Simulation summary

DFT-r2SCAN run on Sb2RuFeO6 (space group Cm), -3% uniaxial strain along [100] finished: density of states within about 0.2 eV of the Fermi level = 0.285 states/eV per atom, spin polarisation near the Fermi level = -99.82 %, largest spin moment on one atom = 4.051 μB, energy relative to the unstrained cell = 4.060 meV/atom, uniaxial stress, positive in tension = -3.004 GPa
DFT-PBEsol run on WV4 (space group R-3m) finished: density of states within about 0.2 eV of the Fermi level = 1.409 states/eV per atom
DFT-PBEsol run on HfRbBr3 (space group P6_3/mmc) finished: density of states within about 0.2 eV of the Fermi level = 0.509 states/eV per atom
DFT-r2SCAN run on AlNb4 (space group Fmmm), -0.75% [001] uniaxial strain finished: density of states within about 0.2 eV of the Fermi level = 0.922 states/eV per atom, energy relative to the unstrained cell = 0.706 meV/atom, uniaxial stress, positive in tension = -1.298 GPa